Simulation summary

compound	system	method	remark	result
gaseous Zr(MeCp)Me	name: methyl(methylcyclopentadienyl)zirconium	r²SCAN-D4//ωB97X-D3(BJ)	not checked against measurements; a ground state's spin is unsure	electron affinity E(optimized neutral) − E(optimized anion) 0.54 eV; anion vertical detachment energy 0.62 eV
gaseous CH2=C=O	name: ketene	PBE0-D3(BJ)//ωB97X-D3(BJ)	this method's mean absolute error is over its lab check's limit; the ion is at best metastable	electron affinity E(optimized neutral) − E(optimized anion) -0.23 eV